DFT results

Calculations on ordered AgGa0.5Al0.5S2 (I-4) with phonons at Γ and the response to a field (r²SCAN) yield a DC dielectric constant specified in the AMSET settings of 8.3 and an effective polar-mode energy E_po of 39 meV.
Calculations on TaTi2Tl (P4/mmm) with r2SCAN yield a magnetic moment per atom of 0.00 Bohr magnetons per atom.
Calculations on CdGaSbTe (R3m) with HSE06+D3 yield a volume of 30.3 Å³/atom.
With r²SCAN+rVV10, we obtain for Ba2NaO (Cmme) a formation energy of -1.43 eV atom⁻¹.
With r2SCAN, we obtain for NiSbZr (Pnma) a bulk modulus K of 145 GPa.
With r2SCAN, we obtain for the (1 1 0) face of AlFe2Mo (Fm-3m) a workfunction of 4.72 eV.
With r²SCAN+rVV10, we obtain for the (0 1 0) face of InNb3O9 (P21/c) a surface energy of 1.06 J/m^2.
With r2SCAN, we obtain for ordered Mg0.8Hg0.2S (R3m) a volume of 23.3 Å³/atom.
With r²SCAN+U, we obtain for CaLaCrTiO6 (P21) a lowest optical phonon frequency of 92 cm-1.
With r²SCAN+rVV10, we obtain for HgZnSe2 (R3m) a shear elastic modulus of 19 GPa and an elastic modulus (E) of 51 GPa.
With Boltzmann equation in r²SCAN, we obtain for Cu6MnS8Ta (F-43m) (remark: without scattering by spins) a lattice thermal conductivity anisotropy ratio κ_max/κ_min at room temperature (BTE, r2SCAN) of 1.00, a smallest principal value of the lattice thermal conductivity tensor at room temperature from the Boltzmann transport equation with r²SCAN of 5.27 W/mK and an average lattice thermal conductivity at room temperature (r2SCAN) of 5.27 W/mK.
With HSE06, we obtain for HgCl2 (Pnma) a calculated band gap E_g of 4.11 eV. Experimentally, HgCl2 (Pnma) has a band gap of 4.4 eV.
Calculations on the (2-1-19) face of N6Y8Zr (R-3) with r2SCAN yield a workfunction of 2.63 eV.
Calculations on the (1 0 -1) face of Bi4CaS7 (Cm) with r²SCAN+rVV10 yield a surface energy of 0.53 J/m^2.
Calculations on ScCuSi (Pnma) (spin-orbit: if heavy) with linear response in r²SCAN yield an EPC constant λ of 0.19.
With r2SCAN, we obtain for GeMn2Ni5 (Pbam) a volume of 11.6 Å³/atom.
With r²SCAN+U, we obtain for As2Ba2CuO8 (C2/m) (remark: without scattering by spins) a r2SCAN+U phonon thermal conductivity in the a direction at room temperature from Boltzmann transport theory of 2.19 W/mK, a lattice contribution to the thermal conductivity along b at room temperature (Peierls–Boltzmann equation, r2SCAN with a Hubbard U correction) of 2.54 W/mK, a c-axis lattice thermal conductivity at room temperature from the Boltzmann transport equation with r2SCAN+U of 2.01 W/mK, a lattice thermal conductivity along the most conductive direction at room temperature (BTE, r2SCAN+U) of 2.54 W/mK and an average lattice thermal conductivity of the isotopically pure crystal at room temperature (BTE, r2SCAN+U) of 2.27 W/mK.
With r2SCAN, we obtain for CuTe2Tm (P3m1) (remark: 4f moments left out) a magnetic moment per atom of 0.00 Bohr magnetons per atom.
Calculations on Al3PdTa2 (P63/mmc) with r2SCAN yield a volume of 15.4 Å³/atom.
Calculations on C2PbTi3 (P63/mmc) with Eliashberg theory (on r²SCAN's linear response, with PBEsol's spin-orbit correction) yield a linear specific heat coefficient γ_el (r2SCAN, incl. any SOC correction) of 6.23 mJ/(mol K²), a T_c (anisotropic Eliashberg, r2SCAN, any SOC correction included) of 0.0 K, an EPC constant λ of 0.24, a r2SCAN-based isotropic Migdal–Eliashberg critical temperature corrected for spin-orbit interaction where applicable of 0.0 K, a λ⟨ω²⟩ (r2SCAN, with any SOC correction) of 447 meV² and an ω_ln of 30.7 meV.
Calculations on As2In2Rb (P63/mmc) with r²SCAN+rVV10 yield a volume of 30.9 Å³/atom.
Calculations on GaNb2Ta (Cmmm) with r2SCAN yield a calculated band gap E_g of 0.00 eV.
Calculations on IrTaTi4 (C2/m) with r2SCAN yield a shear elastic modulus of 65 GPa and an elastic modulus (E) of 172 GPa.
Calculations on the (1 0 0) face of O4SnZr (Cmmm) with r²SCAN+rVV10 yield a VBM depth below vacuum of 7.68 eV.
With r2SCAN, we obtain for AgPPd5 (P4/mmm) a shear elastic modulus of 49 GPa and an elastic modulus (E) of 134 GPa.
Calculations on L12 InZr3 with r²SCAN, for the best-conducting or the mean polarisation (remark: above a zero of ε1 at 0.58 eV that is too damped to count) yield a lowest plasmon energy (best-conducting or mean polarization) of 15.78 eV.
Calculations on LaMg2Ni9 (R-3m) with r2SCAN yield a principal plasma energy ratio ħω_p,mid/ħω_p,max of 1, a flat-surface solar absorptance of 35 %, a daylight transmittance at a film thickness of 200 nm of 0.00 %, a Q_LSP (−ε′/ε″) at 555 nm of 0.43, a reflectance R at λ = 555 nm of 63 % and a polarised reflectance contrast ΔR at 555 nm of 0 points.
Calculations on MoNa3O4 (Pmn21) with r²SCAN+U+rVV10 yield a magnetic moment per atom of 0.00 Bohr magnetons per atom.
Calculations on Ni3AlO6 (P-3m1) with r2SCAN (remark: the magnetic order is undecided) yield a magnetic moment per atom of 0.30 Bohr magnetons per atom.
Calculations on CaPt3 (Pm-3m) with r2SCAN yield a volume of 16.8 Å³/atom.
Calculations on ISe4Sn4 (I4/m) with r²SCAN+rVV10 yield a calculated band gap E_g of 0.00 eV.
Calculations on Fe3Ga3Mn2 (Pmmm) with r2SCAN yield a volume of 12.9 Å³/atom.